Q: What does HSE06 give for monoclinic NbDyO4 (C2/c, No. 15)?
A: The hole mass (harmonic mean over directions) is 2.015 m_e and the largest spin moment on one atom is 4.945 μB.

Q: What does SevenNet-l3i5 (machine-learned potential) give for rhombohedral ordered Sn0.1875Ge0.75Si0.0625 (R3m, No. 160) ((0001) plane strained biaxially by -0.8%)?
A: The volume is 25.3 Å³ per atom.

Task: estimate the r2SCAN result for tetragonal CdSnPbSe3 (I4mm, No. 107) (keeping the PbSnZnSe3 lattice).
Answer: density of states within about 0.2 eV of the Fermi level 0.051 states/eV per atom

Task: estimate the LDA result for Mg8SSe7 (P3m1).
Answer: mean electron effective mass 0.19 electron masses

Task: estimate the r2SCAN result for SrMg6Al2 (P4/mmm) (+1.5% biaxial strain in the (001) plane, other dimensions held) (remark: doubtful).
Answer: density of states within about 0.2 eV of the Fermi level 0.353 states/eV per atom

Q: What does r2SCAN+D3(BJ)+SOC give for NbWS2Se2 (P-3m1)?
A: The density of states within about 0.4 eV of the Fermi level is 0.368 states/eV per atom.

Task: estimate the SevenNet-0 (machine-learned potential) result for tetragonal Al2PdFe (P4/mmm, No. 123) (keeping the FeNiAl2 lattice) (remark: without LO-TO splitting).
Answer: highest zone-center phonon frequency 459 cm⁻¹

Q: What does rMS-RPBEl give for tetragonal SnNiCu2 (P4/mmm, No. 123) (uniaxial ε_[110] = -4.5%, ε⊥ = 0)?
A: The density of states within about 0.2 eV of the Fermi level is 0.404 states/eV per atom, the mean Fermi velocity is 7.518 10⁵ m/s, the energy relative to the unstrained cell is 27.21 meV/atom and the uniaxial stress, positive in tension is -14.35 GPa.

Task: estimate the r2SCAN result for cubic AlAg2NaH6 (Fm-3m, No. 225).
Answer: calculated smallest direct gap 1.493 eV

Task: estimate the SevenNet-0 (machine-learned potential) result for tetragonal PtCo4Mn3 (P-4m2, No. 115).
Answer: elastic constant C44 63.64 GPa and Poisson's ratio (Hill average) 0.355

Task: estimate the PET-OMAD-S (machine-learned potential) result for trigonal Pd2MgCaSi2 (P-3m1, No. 164).
Answer: bulk modulus 86 GPa

Q: What does r2SCAN give for orthorhombic Co2Fe2Mn3 (Fmmm, No. 69)?
A: The volume is 12.8 Å³ per atom.

Q: What does r2SCANh give for Sn2ZnS2Se (Cmc21)?
A: The calculated band gap is 1.67 eV.

Q: What does MACE-MPA-0 (machine-learned potential) give for orthorhombic ordered Cu2ZnSi0.5Ge0.5Se2Te2 (Amm2, No. 38)?
A: The volume is 25.0 Å³ per atom.

Task: estimate the HSEsol result for Cu2SO4 (P2/c).
Answer: calculated band gap 2.42 eV

Task: estimate the PET-OMat-S (machine-learned potential) result for rhombohedral Sn2Si7C (R3m, No. 160) (remark: without LO-TO splitting).
Answer: highest zone-center phonon frequency 707 cm⁻¹

Task: estimate the PBEsol result for monoclinic ordered Hf0.5Zr0.5GeO4 (Cm, No. 8) (remark: doubtful).
Answer: hole mass (harmonic mean over directions) 2.301 m_e

Q: What does r2SCAN+D3(BJ)-ATM give for orthorhombic C2H6IAs (Pbca, No. 61)?
A: The mean electron effective mass is 1.25 electron masses.

Q: What does r2SCAN+SOC give for tetragonal GaRuMn2 (P4/mmm, No. 123) (keeping the Mn2FeGa lattice)?
A: The net magnetic moment is 1.73 μB per atom.
Measurements on GaRuMn2 (C1b, F-43m) find a saturation moment per atom of 0.1 μB (cubic film).

Task: estimate the PBEsol result for cubic AgFr2Cl6 (Fm-3m, No. 225) (at 6 GPa).
Answer: volume 23.7 Å³ per atom

Q: What does LDA give for Sn3Pb5O8 (Cm) (remark: doubtful: it includes the strain energy of another functional's geometry)?
A: The formation energy is -1.43 eV per atom.

Q: What does PBEsol give for La5V2O12 (C2/m) (no spin)?
A: The volume is 14.5 Å³ per atom.

Task: estimate the HSE06+D3(BJ) result for TiS2 (C2/m).
Answer: calculated band gap 1.05 eV
Experiment gives TiS2 (C6, P-3m1) an optical gap of 0.7 eV (298 K, Ti1+xS2, x near 0).

Task: estimate the r2SCAN result for Hg3SSe2 (P3m1).
Answer: volume 28.5 Å³ per atom